the initial complex formed between SiF₃OH and H₂O in the gas phase before protolytic cleavage to SiF₂(OH)₂ and HF (S = 0) was studied in PW6B95-D3(BJ)//ωB97X-D3(BJ) (remark: not checked against measurements), where its enthalpy relative to the separated reactants at 298 K equals -27.8 kJ/mol.

an intermediate in the gas-phase ligand metathesis Ta(CH₃O)₅ + SiH₂Cl₂ → Ta(CH₃O)₄Cl + SiH₂ClOCH₃ (in the singlet state, with the new bonds and those yet to be cleaved) was studied in PBE0-D3(BJ)//ωB97X-D3(BJ) (remark: not checked against measurements), where its enthalpy relative to the separated reactants at 298 K equals -40.8 kJ/mol.

the complex of RuClF₄ with SiCl₃F formed when RuF₅ and SiCl₄ exchange ligands in the gas phase (spin multiplicity 4) was studied in r²SCAN-D4//ωB97X-D3(BJ) (remark: not checked against measurements), where its enthalpy relative to the separated reactants at 298 K equals -158.4 kJ/mol.

an intermediate of the gas-phase ligand exchange TaCp(CO)4 + AlCl3 → TaCl(CO)4 + AlCpCl2 (in the singlet state, with the new bonds and those yet to be cleaved) was studied in PW6B95-D3(BJ)//ωB97X-D3(BJ) (remark: not checked against measurements), where its enthalpy relative to the separated reactants at 298 K equals 7.3 kJ/mol.